Simulation summary

* W5N6 [P63/mcm, No. 193]: DFT-r2SCAN shear modulus 198 GPa, Young's modulus 496 GPa
* InAg5Mg4 [P4/mmm, No. 123]: DFT-r2SCAN shear modulus 27 GPa, Young's modulus 73 GPa
* LaZnSbO [P4/nmm]: DFT-r2SCAN shear modulus 27 GPa, Young's modulus 72 GPa
* CdMg2S3 [Cmc21, No. 36]: DFT-r2SCAN shear modulus 19 GPa, Young's modulus 53 GPa
* Ga4Bi2O9 [P21212, No. 18]: DFT-r2SCAN shear modulus 57 GPa, Young's modulus 144 GPa
* TaZr2Ge2 [P4/mbm, No. 127]: DFT-r2SCAN shear modulus 101 GPa, Young's modulus 248 GPa
* Pd3Ca2O8 [C2/m, No. 12]: r2SCAN+U shear modulus 47 GPa, Young's modulus 125 GPa
* Lu2CaO4 [Pnma, No. 62]: DFT-r2SCAN shear modulus 75 GPa, Young's modulus 187 GPa
* Bi2MgMnO6 [P21/c]: r2SCAN+U shear modulus 72 GPa, Young's modulus 177 GPa
* CaIn5O8 [F-43m]: DFT-r2SCAN shear modulus 41 GPa, Young's modulus 113 GPa
* Sc3IrO6 [R-3]: DFT-r2SCAN shear modulus 64 GPa, Young's modulus 174 GPa
* Y3GaS6 [R3]: DFT-r2SCAN shear modulus 24 GPa, Young's modulus 66 GPa